Computed values

Crystal & Symmetry & System & Theory & Remark & Result & expt. \\
\hline
cubic barium yttrium oxide (BaY₂O₄) & Fd3̄m & (100) surface, a half-occupied layer of Ba termination above 2 O & r²SCAN & - & mean E_surf 1.03 J m-2; E − E_VBM of occupied surface states 0.59 eV; offset of the empty surface band minimum below the bulk CBM 0.92 eV; mean direction-averaged surface stress (tensile positive) 0.5 N/m & - \\
HfVGe & I4/mmm & (101) surface, ending in half a plane of Hf over V & r²SCAN & - & workfunction 3.72 eV & - \\
wurtzite AlN & P63mc & Co on Al's site, in the growth that favours it most & r²SCAN with HSE06 band edges & - & midgap formation energy 2.25 eV & - \\
2H-tungsten(IV) selenide & P6₃/mmc & N at the Se position next to Ta at the W position & HSE & - & binding energy (Fermi energy at the valence band edge, energy cost of separating the pair) 0.41 eV; binding energy (Fermi energy at mid-gap, energy cost of separating the pair) -0.31 eV; binding energy (Fermi energy at the conduction band edge, energy cost of separating the pair) -0.44 eV; binding energy (neutral defects, energy cost of separating the pair) 0.41 eV & - \\
CaMg(AsO4)F & C2/c & Mg vacancy, in the growth that favours it most & r²SCAN with HSE06 band edges & - & midgap formation energy 2.36 eV & - \\
tetragonal Zn₂CdMgTe₄ & I4̄2m & In at the Cd position & r²SCAN+rVV10 with HSE06 band edges & - & number of unpaired spins in charge state +1 0.00; number of unpaired spins in charge state 0 1; number of unpaired spins in charge state -1 0.00 & - \\
VCr2C2 & Cmcm & (001) surface, ending in Cr over C & r²SCAN & - & workfunction 4.10 eV & - \\
defect chalcopyrite Al₂HgSe₄ & - & Si at the Al position, 2c position, (x, y, z) = (0, 0.5, 0.25), growth chemical potentials minimizing the defect's E_form & r²SCAN with HSE06 band edges & - & formation energy E_f of the defect with charge +1 for a Fermi level at the top of the valence band -1.19 eV; formation energy E_f of the defect with charge 0 for a Fermi level at the top of the valence band 1.20 eV; formation energy E_f of the defect with charge -1 for a Fermi level at the top of the valence band 4.23 eV & - \\
monoclinic MgCa₂Li₄Si₂N₆ & C2/m & Mg vacancy & r²SCAN with HSE06 band edges & further charges may be stable & number of unpaired spins in charge state 0 0.00; number of unpaired spins in charge state -1 1; number of unpaired spins in charge state -2 0.00 & - \\
orthorhombic calcium thiosilicate (Ca₂SiS₄) & Pnma & - & r²SCAN & - & E_hull 0.0 meV per atom; energy of cohesion 4.72 eV atom⁻¹; ρ 2.27 g cm⁻³ & - \\
orthorhombic dizinc stannate (Zn₂SnO₄) & Cmmm & (310) surface, a half-occupied layer of O termination above Zn, a half-occupied layer of O and Sn, from the bulk band edges & HSE & - & EA 6.25 eV & Zn2SnO4 (Fd-3m): electron affinity 4.33 eV \\
orthorhombic TaFeBa₄O₈ & Cmmm & (041) surface, BaO termination above a half-occupied layer of Fe and 2 O, from the bulk band edges & r²SCAN+U & - & EA 1.13 eV & - \\